At the rev-vdW-DF2 level, the MoF5 adsorbate on a tetragonal MoSi2(112) slab with Si termination and a pre-existing I adlayer of 5.6 atoms nm⁻² (simulation cell of 1.24 nm² in the surface plane) (remark: the surface itself rearranges; the layer rearranges into a higher form than its reference, and a lower one may exist; the search may have missed a lower arrangement of the layer) shows a shortest bond from adsorbate F to surface Si of 1.70 Å and a longest Mo-F bond length within the adsorbate of 2.26 Å.